{"compound": "2% tensile-strained NiO/NiO/Ag(100) heterostructure", "method": "PBE+U", "work function [eV]": 3.60, "ordering energy [meV]": 47.4, "film's stress [N/m]": 3.54, "work of separation [J/m²]": 0.490}